Computed values

| compound | space group | theory | remark | energy of mixing from GaP and GaSb in the F-43m structure [meV/atom] |
|---|---|---|---|---|
| ordered GaSb$_{0.5}$P$_{0.5}$ | P$\bar{4}$m2 | DFT (LDA) | doubtful: it includes the strain energy of another functional's geometry | 72.42 |